First-principles data

substrate-free ZrO₂ film with a thickness of 8 cation layers, cut parallel to the (011) plane of the polar Pca21 crystal, polar c axis, 3 O replaced with F (2 F per O) on each face of a 38 Å² surface cell by one-shot HSE06 on r2SCAN+rVV10 orbitals and geometries (remark: not checked against measurements) -> E_rel of the parent crystal (reference: bulk monoclinic P21/c) 62.4 meV per cation
substrate-free HfO₂ film with a thickness of 4 cation layers, cut parallel to the (101) plane of the polar Pca21 crystal, polar along c, 1×2 lateral cell, O²⁻ excess on the positive face and equal deficit on the negative face, each 1 per 73 Å² by r2SCAN+rVV10 (remark: not checked against measurements) -> E_rel of the parent crystal (reference: bulk monoclinic P21/c) 44.8 meV per cation
a free-standing (001) film of 6 cation layers cut from tetragonal (P42/nmc) Hf0.5Zr0.5O2, indexed on a 3.6 × 3.6 × 5.2 Å cell, Hf and Zr in alternate planes, with 2 H2O taken up on each face per 26 Å² cell by r2SCAN on r2SCAN+rVV10 geometries (remark: not checked against measurements) -> E_rel of the parent crystal (reference: bulk monoclinic P21/c) 113.7 meV per cation